Simulation summary

Within PBEsol, a (001)-oriented film of FeCo3 (approximately 8 Å thick, {111} in cubic notation) is found to have a work function Φ of 5.18 eV. The (001) surface of AuO2 (space group I41/amd) (11.8 Å film) was studied in r2SCAN, where its work function Φ equals 6.65 eV. The (11-20) face of LiPt (space group P-6m2, no. 187) (4.1 Å thick) was studied in PBE, where its work function Φ equals 4.06 eV. Within PBE, the (10-10) face of AuCuSb2 (space group P-3m1, no. 164) (3.7 Å thick) is found to have a work function Φ of 3.99 eV. Within PBE+SOC, the (001) face of rock-salt lanthanum monotelluride (space group Fm-3m, no. 225) (19.5 Å thick) is found to have a work function Φ of 2.89 eV. A two-dimensional structure of nickel phosphorus triselenide was studied in optB86b-vdW (remark: not the ground state), where its work function Φ equals 5.07 eV. The (11-20) face of NiCuIn (space group P3m1, no. 156) (6.3 Å thick) was studied in LDA, where its work function Φ equals 4.84 eV. The (010) face of ordered Ta0.5Nb0.5 (space group Cmmm, no. 65) (11.6 Å thick) was studied in PBE, where its work function Φ equals 4.64 eV. A sheet of CdI2-type FeBr2 (space group P-3m1) (2 layers) was studied in LDA, where its work function Φ equals 5.14 eV. A two-dimensional structure of 3R-MoSSe (4 monolayers) was studied in r2SCAN+D3(BJ) (remark: doubtful), where its work function Φ equals 3.73 eV. Within rev-vdW-DF2, a two-dimensional structure of PbGa2GeTe2 (space group C2/m, no. 12) (1-layer slab) is found to have a work function Φ of 4.60 eV. The (110) surface of BaSi2 (space group I41/amd) (8.3 Å film) was studied in PBE, where its work function Φ equals 3.13 eV.